Calculated properties

1. gas-phase NH2⁺ formation via e⁻ + GeF2(NH2) → GeF2 + NH2⁺ + 2e⁻: ωB97M-V//ωB97X-D3(BJ) (remark: not checked against measurements) thermochemical threshold energy at 0 K 12.39 eV
2. the gas-phase dissociative electron attachment e⁻ + ZrCl3(OEt) → ZrCl3⁻ + OEt: r2SCAN-D4//ωB97X-D3(BJ) (remark: not checked against measurements; a ground state's spin is unsure; a structure keeps a stray imaginary mode) thermochemical threshold energy at 0 K 3.54 eV
3. the gas-phase dissociative electron attachment e⁻ + AlMe3(py) → AlMe2(py) + CH3⁻, py: pyridine: B2GP-PLYP-D3(BJ)//ωB97X-D3(BJ) (remark: not checked against measurements) thermochemical threshold energy at 0 K 3.22 eV
4. gas-phase ion-pair dissociation e⁻ + BFI2 → BI2⁺ + F⁻ + e⁻: CCSD(T)//ωB97X-D3(BJ) (remark: not checked against measurements) thermochemical threshold energy at 0 K 10.30 eV
5. gas-phase dissociative ionization e⁻ + MoO2Me → MoO2⁺ + CH3 + 2 e⁻: r2SCAN-D4//ωB97X-D3(BJ) (remark: not checked against measurements) thermochemical threshold energy at 0 K 11.55 eV
6. gas-phase electron–ZrOCl collision process yielding the ZrCl⁺ fragment ion, a neutral O atom and 2 free electrons: B2GP-PLYP-D3(BJ)//ωB97X-D3(BJ) (remark: not checked against measurements) thermochemical threshold energy at 0 K 14.53 eV
7. gas-phase dissociative ionization e⁻ + Hf(CH2tBu)Cl3 → HfCl3 + CH2tBu⁺ (rearranged) + 2 e⁻: B2GP-PLYP-D3(BJ)//ωB97X-D3(BJ) (remark: not checked against measurements) thermochemical threshold energy at 0 K 9.77 eV
8. gas-phase ion-pair dissociation e⁻ + MoO2F2 → MoO2F⁺ + F⁻ + e⁻: ωB97M-V//ωB97X-D3(BJ) (remark: not checked against measurements) thermochemical threshold energy at 0 K 11.85 eV
9. the gas-phase dissociative ionization e⁻ + FeCpCl(CO)2 → FeCpCl(CO) + CO⁺ + 2 e⁻: r2SCAN-D4//ωB97X-D3(BJ) (remark: not checked against measurements; a ground state's spin is unsure) thermochemical threshold energy at 0 K 15.30 eV
10. dissociative ionization of gaseous LiI by electron impact to give Li + I⁺ + 2 e⁻: B2GP-PLYP-D3(BJ)//ωB97X-D3(BJ) (remark: not checked against measurements) thermochemical threshold energy at 0 K 13.72 eV
11. gas-phase ion-pair dissociation e⁻ + NiI(NH2) → Ni(NH2)⁺ + I⁻ + e⁻: ωB97M-V//ωB97X-D3(BJ) (remark: not checked against measurements) thermochemical threshold energy at 0 K 7.55 eV
12. Cl-loss channel forming WF4⁻ in DEA to gaseous WF4Cl: PBE0-D3(BJ)//ωB97X-D3(BJ) (remark: not checked against measurements) thermochemical threshold energy at 0 K 1.40 eV
13. the gas-phase dissociative electron attachment e⁻ + Hf(NMe2)3(OH) → Hf(NMe2)2(OH) + NMe2⁻: ωB97M-V//ωB97X-D3(BJ) (remark: not checked against measurements) thermochemical threshold energy at 0 K 3.65 eV
14. gas-phase ion-pair formation e⁻ + HiPr-amd → CH3CHNHC(CH3)NCH(CH3)2⁺ + CH3⁻ + e⁻, parent molecule: N,N'-diisopropylacetamidine: ωB97M-V//ωB97X-D3(BJ) (remark: not checked against measurements) thermochemical threshold energy at 0 K 8.91 eV
15. the gas-phase dissociative electron attachment e⁻ + OsMe → Os⁻ + CH3: ωB97M-V//ωB97X-D3(BJ) (remark: not checked against measurements) thermochemical threshold energy at 0 K 1.68 eV
16. gas-phase dissociative electron attachment e⁻ + HNMe2 → CH2NHMe⁻ + H, parent molecule: dimethylamine: PBE0-D3(BJ)//ωB97X-D3(BJ) (remark: not checked against measurements) thermochemical threshold energy at 0 K 4.38 eV
17. gas-phase dissociative ionization e⁻ + Si(OH)(OtBu)2 → Si(OH)(OtBu)⁺ + OtBu + 2 e⁻: r2SCAN-D4//ωB97X-D3(BJ) (remark: not checked against measurements) thermochemical threshold energy at 0 K 11.13 eV
18. gas-phase dissociative electron attachment e⁻ + SnMe3(dmp) → SnMe2(dmp) + CH3⁻, dmp: 3-dimethylaminopropyl: PBE0-D3(BJ)//ωB97X-D3(BJ) (remark: not checked against measurements) thermochemical threshold energy at 0 K 2.87 eV
19. reaction Rh(OH)2(g) + e⁻ → Rh(OH)⁺(g) + OH(g) + 2e⁻: PBE0-D3(BJ)//ωB97X-D3(BJ) (remark: not checked against measurements; a ground state's spin is unsure) thermochemical threshold energy at 0 K 11.59 eV
20. gas-phase dissociative ionization e⁻ + InMeBr2 → InBr2⁺ + CH3 + 2 e⁻: CCSD(T)//ωB97X-D3(BJ) (remark: not checked against measurements) thermochemical threshold energy at 0 K 10.43 eV
21. gas-phase ion-pair formation e⁻ + HfMeCl → HfCl⁺ + CH3⁻ + e⁻: CCSD(T)//ωB97X-D3(BJ) (remark: not checked against measurements; spin-contaminated) thermochemical threshold energy at 0 K 10.01 eV
22. gas-phase electron–ScCl3(PH3) collision process yielding the ScCl2(PH3)⁺ fragment ion, a neutral Cl atom and 2 free electrons: ωB97M-V//ωB97X-D3(BJ) (remark: not checked against measurements) thermochemical threshold energy at 0 K 11.54 eV
23. gas-phase dissociative ionization e⁻ + AlH2(hmds) → AlH2 + hmds⁺ (rearranged) + 2 e⁻, hmds: bis(trimethylsilyl)amido: PBE0-D3(BJ)//ωB97X-D3(BJ) (remark: not checked against measurements) thermochemical threshold energy at 0 K 10.19 eV
24. gas-phase dissociative electron attachment e⁻ + PH2(OiPr) → PH(OiPr)⁻ + H: CCSD(T)//ωB97X-D3(BJ) (remark: not checked against measurements) thermochemical threshold energy at 0 K 2.41 eV